DFT results

With r²SCAN, we obtain for AlInN2 in P-4m2, #115 a volume per atom of 12.8 Å^3/atom.